Computed values

At the r²SCAN level, sodium zinc germanide (NaZnGe) [P-6m2] shows a formation enthalpy of -0.15 eV/atom.
According to r²SCAN, gadolinium scandium oxide (GdScO2) [R-3m] has a formation enthalpy of -3.09 eV/atom.
According to HSE06, lithium calcium arsenide (LiCaAs) [Pnma] has a formation enthalpy of -1.17 eV/atom.
According to r²SCAN+rVV10, Ga(SH)S [Pna21] has a formation enthalpy of -0.56 eV/atom.
At the r²SCAN level, Ba2ZnTeO6 [Fm-3m] shows a formation enthalpy of -2.22 eV/atom.
According to r²SCAN+rVV10, ErScIn6 intermetallic [P4/mmm] has a formation enthalpy of -0.47 eV/atom.
At the r²SCAN level, rock-salt HfC [Fm-3m] shows a formation enthalpy of -1.10 eV/atom. Experiment gives HfC (Fm-3m) a formation enthalpy of -208 kJ/mol (fcc metal sublattice, 298 K).
According to r²SCAN+U, vanadium molybdenum oxide (VMo3O6) [R3] has a formation enthalpy of -2.06 eV/atom.
According to r²SCAN, ThSc2Mg intermetallic [P4/mmm] has a formation enthalpy of -0.02 eV/atom.
At the r²SCAN level, α-MnAs shows a formation enthalpy of -0.45 eV/atom. As measured, it has a formation enthalpy of -56.9 kJ/mol (298.15 K).
According to r²SCAN, yttrium zirconium nitride (Y3Zr2N4) [C2/m] has a formation enthalpy of -1.73 eV/atom.
According to r²SCAN, monazite-type CaSeO4 [P21/c] has a formation enthalpy of -1.81 eV/atom. As measured, CaSeO4 (phase not stated) has a formation enthalpy of -265.25 kcal/mol (298 K).